{"compound": "CaLaAuSi₃ (calcium lanthanum gold silicide)", "space_group": "Fmmm, orthorhombic", "system": "(012) facet", "method": "DFT (r2SCAN)", "surface energy γ [J/m2]": 0.97}
{"compound": "Ca₈Mg₈SbO₄(AsO₄)₇F₈", "space_group": "C2, monoclinic", "system": "(100) facet", "method": "DFT (r2SCAN)", "remark": "perhaps lowered by a distortion", "surface energy γ [J/m2]": 1.11}
{"compound": "Sc₂MoO₆ (scandium molybdenum oxide)", "space_group": "P4₂/mnm, tetragonal", "system": "(100) facet", "method": "DFT (r2SCAN)", "surface energy γ [J/m2]": 0.99}
{"compound": "intermetallic Y₄Mg₃Zn", "space_group": "P4/mmm, tetragonal", "system": "(104) facet", "method": "r²SCAN+rVV10", "surface energy γ [J/m2]": 1.13}
{"compound": "Mg₃Te₂Se", "space_group": "Cc, monoclinic", "system": "(22-1) facet", "method": "r²SCAN+rVV10", "surface energy γ [J/m2]": 0.62}
{"compound": "MnSI", "space_group": "Pmmn, orthorhombic", "system": "(013) facet", "method": "r²SCAN+rVV10", "surface energy γ [J/m2]": 0.23}
{"compound": "RbBiO₂ (rubidium bismuth oxide)", "space_group": "C2/c, monoclinic", "system": "(010) facet", "method": "DFT (r2SCAN)", "surface energy γ [J/m2]": 0.18}
{"compound": "intermetallic Li₂SrMg₁₀", "space_group": "Fmmm, orthorhombic", "system": "(001) facet", "method": "DFT (r2SCAN)", "surface energy γ [J/m2]": 0.67}
{"compound": "Cu2ZnGeSe2S2", "space_group": "Pmn21", "system": "(110) surface", "method": "DFT (r2SCAN)", "surface energy γ [J/m2]": 0.30}
{"compound": "Bi₂TeS₅", "space_group": "P2₁/m, monoclinic", "system": "(101) facet", "method": "r²SCAN+rVV10", "surface energy γ [J/m2]": 0.31}
{"compound": "intermetallic ScNbNi₂Sn₂", "space_group": "R3m, rhombohedral", "system": "(11-20) facet, spin-paired calculation", "method": "r²SCAN+rVV10", "surface energy γ [J/m2]": 2.18}
{"compound": "SmIr₃P (samarium iridium phosphide)", "space_group": "I4mm, tetragonal", "system": "(101) facet", "method": "DFT (r2SCAN)", "surface energy γ [J/m2]": 1.88}
{"compound": "Pb₈Sn₇WTe₁₆ (lead tin tungsten telluride)", "space_group": "Cm, monoclinic", "system": "(021) facet", "method": "r²SCAN+rVV10", "surface energy γ [J/m2]": 0.35}
{"compound": "ZrAg₂Si₂ (zirconium silver silicide)", "space_group": "I4/mmm, tetragonal", "system": "(112) facet", "method": "DFT (r2SCAN)", "surface energy γ [J/m2]": 0.86}
{"compound": "intermetallic CaAu₄Sn₁₂", "space_group": "Im-3, cubic", "system": "(211) facet", "method": "DFT (r2SCAN)", "surface energy γ [J/m2]": 0.63}
{"compound": "Pd₆Te (palladium telluride)", "space_group": "R-3m, rhombohedral", "system": "(11-20) facet", "method": "r²SCAN+rVV10", "surface energy γ [J/m2]": 1.49}
{"compound": "Zr₇GeO₁₆", "space_group": "P1, triclinic", "system": "(10-1) facet", "method": "DFT (r2SCAN)", "surface energy γ [J/m2]": 1.32}
{"compound": "intermetallic Sc₃Ni₂Ir", "space_group": "P-3m1, trigonal", "system": "(0001) facet", "method": "r²SCAN+rVV10", "surface energy γ [J/m2]": 1.92}
{"compound": "RaNb₂O₆ (radium niobium oxide)", "space_group": "P2₁/c, monoclinic", "system": "(012) facet", "method": "DFT (r2SCAN)", "surface energy γ [J/m2]": 0.81}
{"compound": "TiSi₂O₆", "space_group": "C2/c, monoclinic", "system": "(110) facet", "method": "r²SCAN+rVV10", "surface energy γ [J/m2]": 0.90}
{"compound": "CaNi₂As₂ (calcium nickel arsenide)", "space_group": "I4/mmm, tetragonal", "system": "(103) facet, spin-paired calculation", "method": "r²SCAN+rVV10", "surface energy γ [J/m2]": 0.87}
{"compound": "intermetallic La₂Ni₂Ag", "space_group": "Cmmm, orthorhombic", "system": "(061) facet, spin-paired calculation", "method": "r²SCAN+rVV10", "surface energy γ [J/m2]": 1.10}
{"compound": "intermetallic HgCd₃Pb₂", "space_group": "R-3m, rhombohedral", "system": "(0001) facet", "method": "DFT (r2SCAN)", "surface energy γ [J/m2]": 0.26}
{"compound": "ZrBe₈Sn₇As₁₆ (zirconium beryllium tin arsenide)", "space_group": "I-4, tetragonal", "system": "(114) facet", "method": "DFT (r2SCAN)", "surface energy γ [J/m2]": 0.86}